| compound | case | functional | remark | initial-state O 1s binding-energy shift (relative to its element's mean in the defect-free film) [eV] | initial-state O 1s binding-energy shift (relative to the same atom without the defect) [eV] |
|---|---|---|---|---|---|
| amorphous InGaZnO4 (a-InGaZnO4) | O atom (bonded to 2 Ga and 2 Zn; 2.80 Å from the defect) at an O vacancy holding one H (charge +1; as H on metal; the missing O was bonded to 1 In, 1 Ga and 2 Zn; nearest metals Zn at 2.1 Å, Ga at 2.1 Å, In at 2.1 Å, Zn at 2.3 Å and Zn at 3.3 Å) | r²SCAN | not checked against measurements; a learned potential made the glass; without the cell's charged background, about 0.2 eV higher per unit of positive charge; with the core hole its sign may differ | 0.15 | -0.02 |